Simulation summary

| formula | space group | system | method | remark | result |
|---|---|---|---|---|---|
| gaseous POBr2 | - | name: dibromooxophosphorus | ωB97M-V//ωB97X-D3(BJ) | not checked against measurements | vertical ionization energy 9.65 eV; adiabatic ionization energy 8.60 eV; vertical electron affinity 2.90 eV; adiabatic electron affinity 3.83 eV; anion vertical detachment energy 4.36 eV |
| low-density amorphous InGaZnO4 (4.75 g/cm³) | - | Ga atom (bonded to 4 O; 2.20 Å from the defect) at an O vacancy holding one H (charge +1; as H on metal; the missing O was bonded to 1 In, 1 Ga and 1 Zn; nearest metals Zn at 1.8 Å, Ga at 2.2 Å, In at 2.2 Å, Ga at 3.2 Å and Zn at 3.7 Å) | r2SCAN | not checked against measurements; a learned potential made the glass; without the cell's charged background, about 0.2 eV higher per unit of positive charge; with the core hole its sign may differ | initial-state Ga 1s binding-energy shift (relative to its element's mean in the defect-free film) 0.69 eV; initial-state Ga 1s binding-energy shift (relative to the same atom without the defect) 0.58 eV |
| bare rutile SnO2(110) | - | ordered monolayer of the thiol C18H38S (R-SH → RS* + H*, R = octadecyl, H* on a surface anion) | optB88-vdW on rev-vdW-DF2 geometries | this kind of calculation missed its lab check; sensitive to the slab's thickness; at one density or more, the slab's gap closes, so charge may pass between its sides | packing density with the lowest energy per molecule (out of 2.33, 3.11 and 4.66) 2.33 molecules/nm² |
| gas-phase reaction Ir(EtCp)(CO)2 → Ir(EtCp)(CO) + CO | - | - | ωB97M-V//PBE0-D3(BJ) | not checked against measurements; a ground state's spin is unsure | bond dissociation enthalpy at 298 K 270.7 kJ/mol; Gibbs energy of reaction at 298 K and 1 bar 221 kJ/mol; Gibbs energy of reaction at 500 K and 1 bar 186 kJ/mol; Gibbs energy of reaction at 700 K and 1 bar 151 kJ/mol |
| beta-Ga2O3 | - | O self-interstitial (O_i), charge +1, spin 1/2, about C1 symmetry, nucleus: Ga with 4 O at 1.83 to 1.88 Å, 2.84 Å from the atom with the most spin | r²SCAN on HSE06 geometries | the isotropic part lacks core polarization; in a test radical the isotropic part was over 25% off the all-electron value | isotropic ⁶⁹Ga hyperfine coupling a -7.69 MHz; axial ⁶⁹Ga hyperfine coupling b (A∥ = a + 2b) 0.25 MHz |
| hydroxylated α-cristobalite SiO2(101) with 4.9 single silanols per nm² | - | reaction O-SiMe2(NMe2)* + OH → O-SiMe2(NMeCH2)* + H2O (hydrogen abstraction by a radical; following O-H* + SiMe2(NMe2)2 → O-SiMe2(NMe2)* + HNMe2; the grafted Si is bonded to one O of the surface), 1.63 nm² surface cell | RPBE//r²SCAN+rVV10 | not checked against measurements | reaction energy (from the separated reactants to the separated products) -1.15 eV; reaction energy (from the separated reactants to the adsorbed products, before desorption) -1.29 eV; desorption energy of the gaseous product 0.13 eV |
| α-Al2O3 | R-3c | C interstitial (C_i), spin state with total moment 1 μB for defect charge +1 and 0 μB for defect charge 0, metastable form of the defect at charge 0 | r2SCAN | one charge is never the lowest (negative U); one vibration describes it poorly; such barriers missed their lab check, and real ones can be far lower | classical capture barrier from the configuration-coordinate curves (electron capture at charge +1) 0.19 eV; Marcus capture barrier (electron capture at charge +1) 0.13 eV; classical capture barrier from the configuration-coordinate curves (hole capture at charge 0) 1.15 eV; Marcus capture barrier (hole capture at charge 0) 0.10 eV |
| Si(110), with one H on each top Si atom | - | F atom (bonded to Si of the surface; one of 2 alike) of reacted F2 (split into 2 × F (on Si)), coverage 0.80 per nm² | PBEsol ΔSCF on r²SCAN+rVV10 geometries | other products may be lower | core-level F 1s binding energy (from the vacuum level of the adsorbate-free surface, calibrated to one measured line) 690.55 eV |
| gas-phase reaction ZnMe(NHEt) → ZnHMe + HN=CHMe | - | - | transition-state theory on CCSD(T)//PBE0-D3(BJ) | not checked against measurements | log10 of the high-pressure rate constant in s⁻¹ (200 °C) -5.6; log10 of the high-pressure rate constant in s⁻¹ (300 °C) -2.3; log10 of the high-pressure rate constant in s⁻¹ (400 °C) 0.0 |
| gaseous InMe2(SiH3)⁺ | - | doublet, cation of: dimethyl(silyl)indium | ωB97X-D3(BJ) | - | Hirshfeld charge on the In atom 0.73 e; Hirshfeld charge on each methyl ligand -0.01 e; Hirshfeld charge on the silyl ligand 0.30 e; Hirshfeld spin population on the In atom 0.23; Hirshfeld spin population on each methyl ligand 0.07; Hirshfeld spin population on the silyl ligand 0.63 |
| BaBi2Pd2 | P21/m | at the r2SCAN equilibrium geometry, lattice constants ordered b < a < c | HSE06 | without dispersion, so weakly bound layers or chains may lie too far apart | product ρλ of resistivity and mean free path (constant mean free path, from the conductivity's mean over directions) 19.1 ×10⁻¹⁶ Ω m² |
| solid Zr(C8H11)2Cl2 (C8H11 has SMILES Cc1c[c-](C)cc1C) | - | molecular solid, C2/c, 2 f.u. per primitive cell | rev-vdW-DF2 | - | density 1.620 g/cm³; lattice constant along the unique axis 6.636 Å |